GGA-PBEsol gives dry ice (CO₂) a computed lowest direct bandgap of 6.900 eV.
PBE0 predicts that CsAsCl₆ (R3̄m) has a computed lowest direct bandgap of 3.285 eV.